Calculated properties

Compound & Symmetry & Case & Functional & Remark & Result \\
\hline
ScSi(010) surface & Cmcm, orthorhombic & outer planes as cut: Sc/Sc/Si/Si at depths of 0.0/2.2/2.8/4.4 Å, axes: 4.0 × 9.9 × 3.7 Å & RPBE//rev-vdW-DF2 & not checked against measurements & surface energy σ (at mid-range chemical potentials) 2.45 J m-2 \\
ZrAl3 & I4/mmm & (110) surface, outer planes as cut: Al2Zr2/Al4/Al2Zr2/Al4 at depths of 0.0/1.4/2.8/4.3 Å, axes: 4.0 × 4.0 × 17.3 Å & optB88-vdW//rev-vdW-DF2 & not checked against measurements & surface energy σ (at mid-range chemical potentials) 2.04 J m-2 \\
freestanding (110)-oriented ZrO$_{2}$ thin film 8 cation layers thick, cut from the ferroelectric orthorhombic Pca2_1 phase & - & top and bottom surfaces each with 3 adsorbed HF per 37 Å² cell, polar direction c & LDA on r²SCAN+rVV10 geometries & not checked against measurements & surface energy σ (mean of both faces, relative to the crystal and free HF at 0 K) -1.19 J m-2; relative energy ΔE taking the bulk m-phase (P21/c) and isolated HF at 0 K as zero -305.1 meV per cation; parent-crystal ΔE vs. bulk monoclinic (P21/c) 40.1 meV per cation; [E(slab + n HF) − E(bare slab) − n E(HF)]/n -2.252 eV \\
a free-standing (010) film of 6 cation layers cut from monoclinic (P21/c) HfO2 & - & with 1 × (O added as a peroxide) on each face per 26 Å² cell & LDA on r²SCAN+rVV10 geometries & not checked against measurements & surface energy σ (mean of both faces, relative to the crystal and free O2 at 0 K) 1.43 J m-2; relative energy ΔE taking the bulk m-phase (P21/c) and isolated O$_{2}$ at 0 K as zero 392.6 meV per cation; peroxide formation energy per added O, referenced to the clean slab and O$_{2}$ (negative = exothermic) -0.494 eV; absolute electrostatic potential energy difference between the vacuum regions on either side of the slab 0.00 eV \\
unsupported 6-cation-layer slab model of the brookite TiO$_{2}$ (100) surface & - & indexing cell 9.2 Å × 5.4 Å × 5.1 Å, HCl uptake of 1 per 28 Å² per side & PBEsol on r²SCAN+rVV10 geometries & not checked against measurements & surface energy σ (mean of both faces, relative to the crystal and free HCl at 0 K) 0.33 J m-2; [E(slab + n HCl) − E(bare slab) − n E(HCl)]/n -1.179 eV \\
Al$_{3}$Ta(001) surface & I4/mmm, tetragonal & outer planes as cut: AlTa/Al2/AlTa/Al2 at depths of 0.0/2.1/4.3/6.4 Å, axes: 3.8 × 3.8 × 8.6 Å & RPBE//rev-vdW-DF2 & not checked against measurements & surface energy σ (at mid-range chemical potentials) 2.17 J m-2 \\
a free-standing (100) film of 6 cation layers cut from monoclinic (P21/c) Hf0.5Zr0.5O2 & - & Hf and Zr in alternate planes, in-plane lattice relaxed, with areas as cut, bare & PBEsol on r²SCAN+rVV10 geometries & not checked against measurements & surface energy σ (mean of both faces) 1.69 J m-2; excess energy over the monoclinic bulk crystal (space group P21/c) 483.4 meV per cation; absolute electrostatic potential energy difference between the vacuum regions on either side of the slab 0.00 eV \\
a free-standing (001) film of 6 cation layers cut from β (C2/m) Ga2O3 & - & indexed on a 12.2 × 3.0 × 5.8 Å cell, at +2% biaxial strain, bare & r²SCAN+rVV10 & not checked against measurements & surface energy σ (mean of both faces, relative to the equally strained crystal) 1.77 J m-2; energy relative to the bulk β (C2/m) phase without strain 381.1 meV per cation; energy of the equally strained crystal that it was cut from relative to the bulk β (C2/m) phase without strain 25.0 meV per cation; absolute electrostatic potential energy difference between the vacuum regions on either side of the slab 0.01 eV \\
Al$_{3}$Ti(211) surface & I4/mmm, tetragonal & outer planes as cut: Al/Al/Ti/Al at depths of 0.0/0.4/0.8/1.3 Å, axes: 3.8 × 3.8 × 8.6 Å & RPBE//rev-vdW-DF2 & not checked against measurements; the surface reconstructs far from this termination & surface energy σ (at mid-range chemical potentials) 1.74 J m-2 \\
Ni$_{2}$Si(001) surface & Pnma, orthorhombic & outer planes as cut: Ni/Si/Ni/Ni at depths of 0.0/0.4/1.0/1.7 Å, axes: 5.0 × 3.7 × 7.0 Å & RPBE//rev-vdW-DF2 & not checked against measurements & surface energy σ 1.76 J m-2 \\
NbSi$_{2}$(10-10) surface & P6$_{4}$22, hexagonal & outer planes as cut: Si/Si2/Nb/Si2 at depths of 0.0/0.7/1.3/2.0 Å & r²SCAN+rVV10//rev-vdW-DF2 & not checked against measurements & surface energy σ (at mid-range chemical potentials) 2.58 J m-2 \\
RuAl & Pm-3m & (211) surface & optB88-vdW//rev-vdW-DF2 & not checked against measurements & surface energy σ 2.61 J m-2 \\
Ru & P63/mmc & (01-14) surface, unreconstructed, vicinal to (0001) & PBEsol & not checked against measurements & surface energy σ 3.50 J m-2 \\
freestanding (110) film of cubic-phase CeO$_{2}$ (fluorite, space group Fm-3m) with a thickness of 8 cation layers & - & double-sided H$_{2}$O adsorption, 6 per side per 42 Å² cell & LDA on r²SCAN+rVV10 geometries & the same calculation in r2SCAN+rVV10 missed its lab check & surface energy σ (mean of both faces, relative to the crystal and free H2O at 0 K) -1.41 J m-2; [E(slab + n H$_{2}$O) − E(bare slab) − n E(H$_{2}$O)]/n -1.191 eV \\
TaSi$_{2}$(10-11) surface & P6$_{4}$22, hexagonal & outer planes as cut: Si/TaSi/Ta/TaSi at depths of 0.0/0.5/1.1/1.7 Å & RPBE//rev-vdW-DF2 & not checked against measurements & surface energy σ (at mid-range chemical potentials) 1.94 J m-2 \\
Rh(112) surface & Fm-3m, cubic & miscut from (111), without reconstruction & LDA on rescaled PBEsol geometries & not checked against measurements & surface energy σ 3.03 J m-2 \\